Simulation summary

With r2SCAN's bands fitted to HSE06's (with spin-orbit coupling), we obtain for melilite-type Ba2ZnGe2O7 a band gap of the bands used, in HSE06 with spin-orbit coupling of 5.05 eV. With r2SCAN, we obtain for Ba4TiNb9O18 (P4/mmm) a shear modulus of 117 GPa and a Young's modulus of 292 GPa. With PBEsol, we obtain for BiPdSe (P213) a formation energy of -0.40 eV per atom. With r2SCAN, we obtain for Ca2La2MgTi3O12 (P1) a density of 5.08 g/cm³, an energy above competing phases of 14 meV/atom and a cohesive energy of 6.58 eV/atom. With r2SCAN, we obtain for Mn2FeTaO6 (R3) a formation energy of -2.29 eV per atom. Calculations on ScAl3N4 (Pmn21) with r2SCAN yield a volume of 11.3 Å³ per atom. With r2SCAN, we obtain for TaCoNi2 (Amm2) a largest atomic moment of 0.77 μB, a magnetisation of 0.00 T, a size of the spin polarisation at Fermi level of 0.00 % and a lead of parallel spins over the best other order of -7 meV per magnetic atom. With r2SCAN with independent particles and HSE06's gap, at 589 nm, we obtain for YAgW2O8 (C2/m) a birefringence at 589 nm, if that lies below the direct gap of 0.051 and a refractive index at 589 nm, if that lies below the direct gap of 2.17.